First-principles data

Task: estimate the hybrid DFT (HSE06) result for Ba4In2O7 (Cmcm).
Answer: calculated band gap 2.89 eV

Task: estimate the DFT (r2SCAN) result for Zr<sub>3</sub>Fe<sub>2</sub>Cu (P4/mmm).
Answer: calculated band gap 0.00 eV